Simulation summary

We ran HSEsol on orthorhombic Cu₂SiS₃(100) surface (Cmc2₁) (thickness t = 16.2 Å) and found that its E_vac − E_CBM is 3.25 eV. We ran mTASK on a (010) slab of SrSn₂Se₃ (~11 Å thick, indexed on the ordered crystal's axes, outermost Se replaced by Te) and found that its E_vac − E_CBM is 2.94 eV. We ran r²SCAN+D3(BJ) on 2H delafossite YCuO₂(112̄0) surface (thickness t = 7.0 Å) and found that its E_vac − E_CBM is 1.72 eV. We ran HSE06 on tetragonal Cs₂AsF₅(100) surface (I4mm) (thickness t = 6.6 Å) and found that its E_vac − E_CBM is 1.10 eV. We ran rev-vdW-DF2 on trigonal Li₂TiN₂(112̄0) surface (P3̄m1) (thickness t = 4.6 Å) and found that its E_vac − E_CBM is 3.14 eV. We ran HSE06 on orthorhombic LaCrS₃(010) surface (Pnma) (thickness t = 5.7 Å) and found that its E_vac − E_CBM is 4.55 eV. We ran HSE06+D3 on a two-dimensional (2D) nanosheet of monoclinic scandium oxyiodide (ScOI) (C2/m) (thickness 1 layer) and found that its E_vac − E_CBM is 3.22 eV. We ran r2SCAN on monoclinic Mn₂TiSe₄(010) surface (Cm) (thickness t = 3.5 Å) and found that its E_vac − E_CBM is 4.60 eV.